When Nb4MoSe10 in R3m is calculated with r2SCAN meta-GGA, the bulk elastic modulus is 34 GPa.
When V₇Sn in I4/mmm, tetragonal is calculated with DFT (PBEsol), the bulk elastic modulus is 184 GPa.
When pyrite-type CdS2 in Pa-3 is calculated with r2SCAN+rVV10, the bulk elastic modulus is 71 GPa.
When LaMg₆Sn₂ in C2/m, monoclinic is calculated with r2SCAN meta-GGA, the bulk elastic modulus is 47 GPa.